Computed values

crystal	system	functional	remark	N 1s XPS shift due to initial-state effects, measured from the substrate's own peak [eV]
β-Si$_3$N$_4$(0001) termination carrying 6.0 NH$_2$ + 6.0 NH per nm²	surface N atom (bonded to 2 H and Si, and to Fe of the adsorbate; donating an H bond to N; level with the adsorbate-free surface's top heavy atom) beside the adsorbed product of the step Fe(CO)5 → Fe(CO)4* + CO, at a coverage of 0.67/nm²	r²SCAN ΔSCF on r²SCAN+rVV10 geometries	its lab check passed, but had no case like this; the product may have lower forms	1.81